Calculated properties

We ran r²SCAN molecular dynamics on the recoil ejection of CuI from the surface of initially bare Cu(111), then modified (added I: 4.6 per nm²) (kick along the outward normal to the group CuI as a whole with ligands that it shared with its neighbours, which has 9 Cu-Cu and 2 I-Cu bonds to the surface and whose Cu lies 2.22 Å below the highest atom, 0.66 nm² cell at 0 K, one trajectory after a recoil of 6.109 eV) and found that its surface-normal KE of CuI at 190.18 fs is 1.90 eV, its surface-normal KE of CuI at 226.05 fs is 1.65 eV, its surface-normal KE of CuI at 261.74 fs is 1.43 eV, its surface-normal KE of CuI at 309.57 fs is 1.09 eV, its surface-normal KE of CuI at 363.38 fs is 0.66 eV and its surface-normal KE of CuI at 429.15 fs is 0.34 eV.